Computed values

crystal  space group  system  functional  remark  result
WC-type tantalum nitride  -  B diffusing interstitially, path: the lowest for long-range travel within one plane  RPBE  not checked against measurements  migration barrier E_m 0.54 eV
Hf  P63/mmc  Cu migration by the vacancy mechanism, on Hf's site, paired with a vacancy of Hf  RPBE on r²SCAN geometries  not checked against measurements  E_m in the (001) plane 0.65 eV; upper bound on the 3D migration barrier 0.82 eV; energy of the highest solute–vacancy exchange transition state above the lowest-energy solute–vacancy pair 0.65 eV; vacancy–solute binding energy, positive for attraction 0.03 eV
vacant Pd site on the Pd-terminated (11-20) facet of Pd2Si (structure type Fe2P)  -  without reconstruction, thermodynamically most stable termination  r2SCAN  this method missed its lab check on pure metals' adatoms; this ideal face wouldn't be stable in equilibrium; the crystal distorts easily, so it may depend on the cell  E_m (∥ [001]) 1.14 eV
Ti2AlC  P63/mmc  Ag diffusion by exchange with a vacancy, substitutional on the Al site, paired with V_Al  HSE06 on r²SCAN geometries  not checked against measurements; a hybrid on so coarse a k-mesh is unreliable in a metal; activation energies built on it missed their lab check  E_m in the (001) plane 0.91 eV
cubic indium phosphide  F-43m  vacancy-mediated B diffusion on the In sublattice, path: the lowest for long-range travel, charge -3  r2SCAN  -  migration barrier E_m 2.72 eV
the Al vacancy on Al/Y-terminated C15 Al2Y(110)  -  ideal cut, lowest-energy termination  RPBE  the same calculation in r2SCAN missed its lab check on pure metals' adatoms; its lowest form is Y vacancy plus Y on Al's site; uses lower magnetic states in which it wasn't relaxed; this ideal face wouldn't be stable in equilibrium  E_m (∥ [-110]) 0.93 eV; Arrhenius activation energy for diffusion (formation + migration) in direction [-110], stoichiometric material at 300 °C 1.40 eV; saddle-point energy for hopping along [-110], referenced to the unreconstructed defect 0.64 eV
zirconium  P63/mmc  Si diffusion by exchange with a vacancy, substitutional on the Zr site, paired with V_Zr  optB86b-vdW on r²SCAN geometries  not checked against measurements  E_m in the (001) plane 1.24 eV; upper bound on the 3D migration barrier 1.33 eV; energy of the highest solute–vacancy exchange transition state above the lowest-energy solute–vacancy pair 1.24 eV; vacancy–solute binding energy, positive for attraction 0.16 eV
diffusion of the Al vacancy along the Σ5 (310)[001] symmetric tilt grain boundary in θ-CuAl2  -  -  PBEsol  not checked against measurements  activation energy for migration along [001] 0.33 eV; activation energy for migration along [1-30] 1.47 eV; migration barrier along the easiest direction, referenced to bulk -0.19 eV; migration barrier in the easiest direction minus the bulk's, plus the segregation energy -1.06 eV
trinickel silicide  Pm-3m  vacant Ni site (VNi)  r2SCAN  this method missed its lab check on diffusion in compounds; uses lower magnetic states in which it wasn't relaxed  migration barrier E_m 1.11 eV; sum of defect formation energy and migration barrier, stoichiometric crystal at 300 °C 2.58 eV
ditungsten carbide  P-31m  Mo diffusion by exchange with a vacancy, substitutional on the W site, paired with V_W  PBEsol on r²SCAN geometries  not checked against measurements; activation energies built on it missed their lab check  E_m along [001] 2.85 eV; upper bound on the 3D migration barrier 3.20 eV; energy of the highest solute–vacancy exchange transition state above the lowest-energy solute–vacancy pair 2.61 eV
ruthenium aluminide  Pm-3m  Pt diffusion by exchange with a vacancy, substitutional on the Ru site, paired with V_Ru  r2SCAN  not checked against measurements; activation energies built on it missed their lab check  barrier to long-range 3D migration 2.32 eV; energy of the highest solute–vacancy exchange transition state above the lowest-energy solute–vacancy pair 2.32 eV
zinc-blende gallium arsenide  -  F diffusing interstitially, path: the lowest for long-range travel, charge -1  PBEsol  -  migration barrier E_m 0.90 eV